According to DFT-HSE06, orthorhombic Ag2Se has a computed band gap E_g of 0.00 eV. When it is measured, the band gap is 0.15 eV (orthorhombic).
At the r2SCAN+rVV10 level, PtSeS (P3m1) shows a computed band gap E_g of 0.22 eV.
According to DFT-r2SCAN, PrRhTe (I41md) (remark: 4f levels left out) has a computed band gap E_g of 0.00 eV.
According to DFT-HSE06, SrLu4O7 (Cm) has a computed band gap E_g of 4.57 eV.